Computed values

With HSE06@PBE, we obtain for LiSrP (P-62m) a calculated band gap of 2.16 eV.